Computed values

[r2SCAN+U] pyroxmangite (manganese metasilicate): formation energy = -2.71 eV per atom; vs expt.: MnSiO3 (rhodonite, P-1): formation enthalpy -315.6 kcal/mol (298 K)
[r2SCAN+U] CaLaBiFeO6 (Pc): formation energy = -2.39 eV per atom
[HSE06] NaCaBe2(BO3)2F (No. 9), (010) facet, terminated by Be2O (out of Be2B2O2), with F, O, O, B2O (out of Be2B2O2) and O beneath, from the bulk band edges: ionization energy = 7.94 eV
[r²SCAN] K2PbCr2O8 (No. 166), (0001) facet, K-terminated, with 3 O beneath: outer atoms move out from slab middle (K) = -0.12 Å
[r²SCAN] ordered Hf0.5Zr0.5O2 (No. 4), (001) facet, O-terminated, with O and Hf beneath, from the bulk band edges: ionization energy = 7.94 eV
[HSE06] zinc aluminate spinel (No. 227), O vacancy (remark: further charges may be stable): emission width at 300 K (electron capture at charge +2) = 0.78 eV
[r2SCAN with HSE06 band edges] magnesium germanium nitride (No. 122), Mg vacancy (remark: further charges may be stable): transition level above valence band (+4/+3) = 0.30 eV, transition level below conduction band (+4/+3) = 3.66 eV, transition level above valence band (+3/+2) = 0.36 eV, transition level below conduction band (+3/+2) = 3.60 eV, transition level above valence band (+2/0) = 0.55 eV, transition level below conduction band (+2/0) = 3.41 eV
[HSE06] strontium orthoborate (No. 167), (10-11) facet, O-terminated, with SrBO beneath, from the bulk band edges: ionization energy = 4.85 eV